Calculated properties

Mg3Cd3S4Te2 (Pm), neutral S vacancy (next to 3 Cd and 1 Mg), 24-atom cell, from the pure elements by HSE (remark: doubtful: it includes the strain energy of another functional's geometry) → defect formation energy 3.01 eV
Cr$_{4}$TaTi (F-43m, no. 216), neutral titanium monovacancy, 24 atoms per supercell, pure elements as reference by LDA (remark: doubtful: it includes the strain energy of another functional's geometry) → defect formation energy 5.27 eV
BiCa$_{5}$Si$_{2}$ (Fmmm, no. 69), neutral bismuth monovacancy, 32 atoms per supercell, pure elements as reference by PET-OMAD-S (machine-learned potential) → defect formation energy 3.03 eV
Nb$_{2}$Ru$_{6}$TaTi$_{3}$ (P-3m1, no. 164), neutral titanium monovacancy (site 2 of 2), 36 atoms per supercell, pure elements as reference by r2SCAN+SOC → defect formation energy 1.80 eV